Calculated properties

nickel(II) telluride (space group Cmcm)
functional: r²SCAN
average DOS within approximately ±0.2 eV of the Fermi level: 0.528 states/eV per atom
mean carrier speed at the Fermi energy: 4.644 10⁵ m/s
unscreened plasma energy averaged over polarisation directions: 4.457 eV
direction-averaged resistivity scaling figure of merit (ρ0λ): 14.24 10⁻¹⁶ Ω m²

RuCu3Al2 (space group Cmmm), on the lattice of NiCu3Al2
functional: r²SCAN
average DOS within approximately ±0.2 eV of the Fermi level: 0.454 states/eV per atom

MoNi (space group Pmma), +2.25% shear strain between [001] and [100]
functional: MVS
average DOS within approximately ±0.2 eV of the Fermi level: 0.870 states/eV per atom
mean carrier speed at the Fermi energy: 3.338 10⁵ m/s

LaMg2Ag4 (space group I4/mmm)
functional: vdW-DF2
remark: doubtful
average DOS within approximately ±0.2 eV of the Fermi level: 0.605 states/eV per atom

Ta5W3 (space group P4/mmm)
functional: LDA
average DOS within approximately ±0.2 eV of the Fermi level: 0.842 states/eV per atom

CaRh2GaSi (space group I4mm), 10 GPa
functional: PBEsol
average DOS within approximately ±0.2 eV of the Fermi level: 0.402 states/eV per atom

HfPdGa2 (space group P4/mmm)
functional: rev-vdW-DF2
average DOS within approximately ±0.2 eV of the Fermi level: 0.429 states/eV per atom
mean carrier speed at the Fermi energy: 6.610 10⁵ m/s

MgRh3B (space group P63/mmc)
functional: PBEsol
average DOS within approximately ±0.2 eV of the Fermi level: 0.797 states/eV per atom
isotropic shear modulus μ (Hill approximation): 65.88 GPa
Hill Young's modulus EH: 176.8 GPa
c11: 317.1 GPa
c12: 156.8 GPa
c13: 127.4 GPa

Mg4Zn2In (space group R-3m)
functional: HSEsol
remark: doubtful: the k-mesh, or the interpolation on it, may be too coarse
average DOS within approximately ±0.2 eV of the Fermi level: 0.335 states/eV per atom

MgRuAl (space group Pmmm)
functional: LDA
average DOS within approximately ±0.2 eV of the Fermi level: 0.608 states/eV per atom
mean carrier speed at the Fermi energy: 4.343 10⁵ m/s
largest local magnetic moment (spin contribution): 0.037 μB

ZrNiSi4 (space group R-3m)
functional: LDA (VWN)
average DOS within approximately ±0.2 eV of the Fermi level: 0.289 states/eV per atom

Zr2CoSi2 (space group C2/m), -1% uniaxial deformation along [100]
functional: r²SCAN+SOC
average DOS within approximately ±0.2 eV of the Fermi level: 0.660 states/eV per atom